Calculated properties

orthorhombic LaBa2F6 (Immm) / r²SCAN / ∂Eg/∂p: -17.1 meV/GPa / calculated slope of Eg versus the natural logarithm of volume: 1.17 eV / calculated change in the smallest direct energy gap per unit volumetric strain: -1.15 eV / log-log slope of magnetic moment versus volume: 0.00 / bulk modulus (K): 68.3 GPa